Calculated properties

With r2SCAN, we obtain for interstitial Ar in TiSi2 (space group Fddd) (most stable site, Ar takes a site of Si and pushes that atom out, Ar next to 5 Ti and 10 Si, host Si displaced off the lattice sites) a q_Bader(Ar) of -0.23 e and a QTAIM atomic basin volume of Ar of 15.8 Å³.
With r²SCAN+rVV10, we obtain for one Ar atom in amorphous Hf2Si2O5N2 (at one cell's bottleneck, in a ring of 3 Hf, 1 Si, 3 N and 1 O atoms, centred 2.22 Å from the nearest atom of the undisturbed glass, closest contact Ar to N 2.50 Å, at the transition state) (remark: a learned potential made the glass) a Bader effective charge of argon of -0.04 e, a Δr_max of the host atoms of 0.45 Å and an energy cost of deforming the glass of 1.02 eV.
With r²SCAN+rVV10, we obtain for one Ar atom in LaAlO3 glass (at one cell's bottleneck, in a ring of 1 Al, 3 La and 4 O atoms, centred 1.14 Å from the nearest atom of the undisturbed glass, closest contact Ar to O 2.52 Å, at the transition state) (remark: a learned potential made the glass; bonds of the glass change) a Bader effective charge of argon of -0.05 e, a Δr_max of the host atoms of 1.62 Å, an energy cost of deforming the glass of 2.35 eV and a strain energy remaining after removal of the gas of 0.04 eV.